Calculated properties

NaSbTi2O6 [C2/m] | hybrid DFT (HSE06) | formation energy: -2.4 eV per atom
Ti2TaZrN4 [I4/mmm] | hybrid DFT (HSE06) | formation energy: -1.6 eV per atom